hybrid DFT (HSE06) predicts that FeRh4ZnIn2 (P4/mmm) has a theoretical band gap E_g of 0.0 eV.
MGGAC predicts that C4S6 (#14) (remark: doubtful) has an electron effective mass m* of 1.59 m_e.
DFT (PBEsol) predicts that LiLaAu2Zn2 (C2/m) (remark: doubtful: it relaxed to a cell whose proportions differ from the given one's by over 8%) has a single-crystal elastic constant C33 of 100.3 GPa, a single-crystal elastic constant C44 of 12.14 GPa, a ν_VRH of 0.377, a longitudinal wave velocity of the polycrystalline aggregate of 3.380 km s⁻¹, a transverse sound velocity v_t of the polycrystalline aggregate of 1.501 km s⁻¹ and an elastic-constant Debye temperature T_D of 188.3 K.
DFT (r2SCAN) gives HfWO5 (C2/m) (+1% uniaxial strain along [001], other dimensions held) a mean nearest-neighbor separation of 1.890 Å, a shortest O–X distance (X in the first shell) of 1.846 Å and a maximum first-shell O–neighbour separation r_max of 2.273 Å.